Calculated properties

Q: What does rev-vdW-DF2//r²SCAN+rVV10 give for tricarbonyl(trimethylenemethane)ruthenium adsorbed on a full inhibitor layer of butylphosphonic acid (bound by BuPO3H2 + OH* → PC4H10O3* + H2O; 0.7 per nm²) on model SiOCH: methylated a-SiO2, 2.8 Si-CH3 nm⁻², 1.4 OH nm⁻² (simulation cell cross-section 1.45 nm²) (remark: not checked against measurements; one patch of a glass that a learned potential made; the slab may have a lower form)?
A: The molecular adsorption energy (negative if bound) is -0.51 eV.